DFT results

| compound | space group | functional | result |
|---|---|---|---|
| FrAgAu$_{2}$S$_{2}$ | C2/m, no. 12 | r2SCAN + SOC | spin splitting of the valence band 0.00 meV; spin-splitting parameter α of the valence band 0.00 eV Å; conduction band spin-splitting energy 0.00 meV; conduction-band spin-splitting coefficient α 0.00 eV Å |
| ErSeF | Pnma, no. 62 | r²SCAN | electron band mass 0.72 m_0 |
| Sc$_{2}$Mg$_{2}$Ag$_{2}$AuIn | P-4m2, no. 115 | r²SCAN | L* 73; colour parameter a* 6; color parameter b* 10; metric chroma C*$_{ab}$ 12 |
| C$_{14}$H$_{20}$O$_{5}$ | P2$_{1}$, no. 4 | r2SCAN+rVV10 | electron effective mass along b 1.6 m_0; electron effective mass along a direction 3° from the reciprocal axis c* 28 m_0 |
| Ra$_{2}$NpO$_{2}$(PO$_{4}$)$_{2}$ | C2/m, no. 12 | r2SCAN+U | mean Bader charge on radium atoms 1.74 e; mean Bader charge on neptunium atoms 2.92 e; mean Bader charge on phosphorus atoms 3.85 e; mean Bader charge on oxygen atoms -1.41 e |
| Li2PaS4Sc | #10 | r²SCAN | volume per atom 19 A^3/atom |
| NpS3 | P21/m | r2SCAN+rVV10 | NN S–S separation 2.06 Å; minimum neptunium–sulfur bond distance d$_{min}$ 2.76 Å |
| Sc$_{4}$Ni$_{2}$RhIn | R-3m, no. 166 | r²SCAN | unscreened Drude plasma energy 2.34 eV; lowest unscreened intraband plasma energy over electric-field directions 2.28 eV; lowest-energy plasmon 13.18 eV; solar absorptance α$_{s}$ (opaque) 43 %; fraction of daylight transmitted by a 10-nm-thick film 37 %; width of the hyperbolic region 0.00 eV |